Computed values

* SiO2 (silica) [Ama2, orthorhombic]: PBEsol bulk modulus B0 23 GPa [experiment: SiO2 (amorphous): bulk modulus = 38 GPa (293 K)]
* CoZn2Al6 [P-62m]: SevenNet-0 (machine-learned potential) (remark: doubtful: it relaxed to a cell whose proportions differ from the given one's by over 8%) bulk modulus B0 64 GPa
* CoPd3Si8 [Cmmm]: HSE06 bulk modulus B0 155 GPa
* Nb5Mo [P4/mmm]: PET-OMat-S (machine-learned potential) bulk modulus B0 181 GPa
* HfPdZn2 [P4/mmm, tetragonal]: PBEsol bulk modulus B0 134 GPa
* Rh3Sn [Pm-3m]: MACE-MPA-0 (machine-learned potential) bulk modulus B0 191 GPa
* SnGe13 [I-4m2, tetragonal]: PET-OMat-S (machine-learned potential) bulk modulus B0 53 GPa
* V5Al [Cmmm, orthorhombic]: SevenNet-l3i5 (machine-learned potential) bulk modulus B0 152 GPa
* Ti4IrAg [P4/mmm, tetragonal]: PBEsol bulk modulus B0 152 GPa
* LaCu2GeSi [I4mm, tetragonal]: HISS bulk modulus B0 106 GPa
* SiGe [P-6m2, hexagonal]: PET-OMAD-S (machine-learned potential) bulk modulus B0 75 GPa
* CdZn3SnO6 [R3m, rhombohedral]: PBEsol bulk modulus B0 138 GPa